With PBEsol, we obtain for Hg4AuAg3Te4I4 (Pm) (remark: doubtful: the cell and its end members may not have kept one structure) a mixing energy relative to AgHgTeI and AuHgTeI in the Pmma structure of -2.731 meV/atom.

Calculations on Hg2AuAgTe2I2 (Pmc2_1) with PET-OMAD-S (machine-learned potential) (remark: doubtful: the cell and its end members may not have kept one structure) yield a mixing energy relative to AgHgTeI and AuHgTeI in the Pmma structure of -5.863 meV/atom.

Calculations on Hg4Au3AgTe4I4 (Pm) with r2SCAN0 (remark: doubtful: it includes the strain energy of another functional's geometry) yield a mixing energy relative to AgHgTeI and AuHgTeI in the Pmma structure of -10.61 meV/atom.